{"compound": "FePtNi2", "space_group": "R-3m", "system": "+1% uniaxial strain along [0001]", "method": "DFT-PBEsol", "magnetic moment [μB per atom]": 1.1}
{"compound": "LaCrAsS", "space_group": "P4/nmm", "method": "HSE03", "magnetic moment [μB per atom]": 0.0}
{"compound": "Ti3Ru2Al3", "space_group": "Pmm2", "method": "DFT-PBE", "magnetic moment [μB per atom]": 0.1}
{"compound": "FeCoO4", "system": "sheet, +1% biaxial strain in its plane", "method": "DFT-PBEsol", "magnetic moment [μB per atom]": 0.5}
{"compound": "VNbO4", "space_group": "P2_1", "method": "DFT-PBEsol", "magnetic moment [μB per atom]": 0.3}
{"compound": "LaCo5", "space_group": "Cccm", "system": "uniaxially strained by -3.6% along [010]", "method": "DFT (LDA)", "remark": "doubtful", "magnetic moment [μB per atom]": 0.9, "experiment": "unstrained LaCo5 (P6/mmm): saturation moment per atom = 1.22 μB"}
{"compound": "Zn3BiFeO6", "space_group": "Cm", "method": "DFT (r2SCAN)", "magnetic moment [μB per atom]": 0.0}
{"compound": "MnCoNi6", "space_group": "P4/mmm", "method": "DFT (LDA)", "magnetic moment [μB per atom]": 1.1}
{"compound": "pyrophanite (manganese titanate)", "space_group": "R-3", "method": "PBE+U", "magnetic moment [μB per atom]": 0.0}
{"compound": "hcp cobalt", "method": "DFT (LDA)", "magnetic moment [μB per atom]": 1.6, "experiment": "saturation moment per atom = 1.72 μB (bulk)"}
{"compound": "B2 CoFe", "system": "P = 12 GPa", "method": "rSCAN", "magnetic moment [μB per atom]": 2.4, "experiment": "CoFe (Pm-3m) at ambient pressure: saturation moment per atom = 2.5 μB (0 K)"}
{"compound": "CrAu7", "space_group": "Fm-3m", "method": "optB88-vdW", "magnetic moment [μB per atom]": 0.5}
{"compound": "Fe2PtNi9", "space_group": "P4/mmm", "system": "+3% equibiaxial strain in (001), other strain components zero", "method": "DFT-PBEsol", "magnetic moment [μB per atom]": 1.0}
{"compound": "CdMn3Te4", "space_group": "P-3m1", "method": "optB86b-vdW", "magnetic moment [μB per atom]": 0.6}
{"compound": "W4Fe2B", "space_group": "Fd-3m", "method": "DFT-PBE", "magnetic moment [μB per atom]": 0.5}
{"compound": "Fe2GaP", "space_group": "P21", "method": "DFT (r2SCAN)", "magnetic moment [μB per atom]": 0.7}
{"compound": "BiFeO3", "space_group": "P4mm", "method": "DFT-PBE", "magnetic moment [μB per atom]": 0.0, "experiment": "BiFeO3 (perovskite): saturation moment per atom = 0.01 μB (in a saturating field, 5 K, weak ferromagnetism of canted antiferromagnet, epitaxial film, SQUID magnetometry)"}
{"compound": "K2NiO2", "space_group": "I4/mmm", "method": "HSE03", "magnetic moment [μB per atom]": 0.4}
{"compound": "CrFe3", "space_group": "R-3m", "method": "DFT (r2SCAN)", "remark": "not the ground state; doubtful", "magnetic moment [μB per atom]": 1.5}
{"compound": "Sr2MnReO6", "space_group": "Fm-3m", "method": "PBE+U", "magnetic moment [μB per atom]": 0.4, "experiment": "Sr2MnReO6 (double perovskite, P21/c): saturation moment per atom = 0.28 μB (4.2 K, at 5 T)"}
{"compound": "Co3Ni4Cu3", "space_group": "P3m1", "system": "+2% equibiaxial strain in (0001), other strain components zero", "method": "DFT (r2SCAN)", "magnetic moment [μB per atom]": 0.8}
{"compound": "FeGa2Te4", "space_group": "P-42m", "method": "DFT-PBE", "remark": "not the ground state", "magnetic moment [μB per atom]": 0.6}
{"compound": "VCuCl2F", "space_group": "C2/m", "system": "P = 3 GPa", "method": "hybrid DFT (HSE06)", "magnetic moment [μB per atom]": 0.0}
{"compound": "Sb2FeGaO6", "space_group": "R3", "system": "-3% equibiaxial strain in (0001), other strain components zero", "method": "DFT-PBE", "magnetic moment [μB per atom]": 0.5}